At the r²SCAN level, HoHP4O12 (P2_1/c) shows a shortest H–O distance of 1.01 Å, a shortest P–O distance of 1.48 Å and a shortest Ho–O distance of 2.24 Å. According to r²SCAN+rVV10, C14H14INO (P2_1) has a shortest H–N distance of 1.02 Å, a shortest C–H distance of 1.08 Å, a shortest C–O distance of 1.22 Å, a shortest C–N distance of 1.37 Å, a shortest C–C distance of 1.38 Å and a shortest C–I distance of 2.11 Å. At the r²SCAN+rVV10 level, Rb3GdBr2Cl4 (C2) shows a shortest Gd–Cl distance of 2.67 Å, a shortest Gd–Br distance of 2.85 Å and a shortest Rb–Cl distance of 3.21 Å. At the r²SCAN level, PdPbRbF6 (Imma) shows a shortest Pd–F distance of 1.96 Å, a shortest Pb–F distance of 2.40 Å and a shortest Rb–F distance of 2.82 Å.